a-InGaZnO₄ model prepared by cooling at 3 K/ps, O atom (bonded to 1 In and 2 Ga; 2.55 Å from the defect) at an O vacancy holding one H (charge -1; as H on metal; the missing O was bonded to 2 In and 1 Zn; nearest metals Zn at 1.4 Å, Ga at 1.5 Å, In at 2.4 Å, Zn at 2.9 Å and Zn at 3.5 Å) by HSE06 on r²SCAN geometries (remark: such values missed their lab check; a learned potential made the glass; metals trap two of the electrons, and in HSE06 such forms are almost never as stable as charge +1) => ¹⁷O quadrupole coupling constant (C_Q) 5.44 MHz
amorphous In-Ga-Zn oxide (In:Ga:Zn = 1:3:6), O atom (bonded to 4 Zn; 3.04 Å from the defect) at an O vacancy holding two H (charge +2; as one H on metal and a hydroxyl; the missing O was bonded to 1 In, 1 Ga and 2 Zn; nearest metals Ga at 1.9 Å, Zn at 2.0 Å, Zn at 2.2 Å, In at 3.1 Å and Ga at 3.5 Å) by r2SCAN (remark: such values missed their lab check; a learned potential made the glass) => ¹⁷O quadrupole coupling constant (C_Q) 1.70 MHz, EFG asymmetry parameter η 0.08
amorphous mixed oxide of indium, gallium and zinc in the atomic proportions 10:1:1, O atom (bonded to 4 In; 3.84 Å from the defect) at interstitial H (charge +1; as a hydroxyl; nearest metals In at 2.6 Å, In at 2.7 Å, In at 2.7 Å, Ga at 2.9 Å and In at 3.0 Å) by LAK on r²SCAN geometries (remark: such values missed their lab check; a learned potential made the glass) => ¹⁷O quadrupole coupling constant (C_Q) 2.10 MHz
amorphous In-Ga-Zn oxide (In:Ga:Zn = 3:1:1), O atom (bonded to 4 In at 2.17 to 2.40 Å), defect-free, quenched sample 3 by r2SCAN (remark: such values missed their lab check; a learned potential made the glass) => ¹⁷O quadrupole coupling constant (C_Q) 2.95 MHz, EFG asymmetry parameter η 0.53